Computed values

* CrGaO3 [R3c], Ge-on-Ga substitution (GeGa), 12.5% Ge: LAK total spin moment m_s of the cell 25 μB, largest on-site spin moment 3.072 μB
* Cu2GaAlO4 [P-3m1], neutral Al vacancy (VAl), 32-atom cell: DFT-r2SCAN total spin moment m_s of the cell 3 μB, largest on-site spin moment 0.214 μB